Calculated properties

With r²SCAN with independent particles and HSE06's gap, where absorption reaches 1 per μm, we obtain for Rb2TiO3 (rubidium metatitanate) (space group Cmcm, #63) (gap: HSE06, wavelength: 589, thickness: 500) a photon energy at which absorption reaches 1 per μm of 5.26 eV. With r²SCAN+rVV10 with independent particles and r²SCAN+rVV10's gap, where absorption reaches 1 per μm, we obtain for Cd2SeI2 (space group R-3m) (remark: by direct transitions alone, 0.39 eV above the indirect gap) a photon energy at which absorption reaches 1 per μm of 1.82 eV. With r²SCAN with independent particles and optB86b-vdW's gap, where absorption reaches 1 per μm, we obtain for cubic germanium(II) telluride (space group Fm-3m, #225) a photon energy at which absorption reaches 1 per μm of 0.32 eV. With r²SCAN+rVV10 with independent particles and r²SCAN+rVV10's gap, where absorption reaches 1 per μm, we obtain for GeTeSe (space group I212121, #24) (remark: by direct transitions alone, 0.86 eV above the indirect gap) a photon energy at which absorption reaches 1 per μm of 1.68 eV.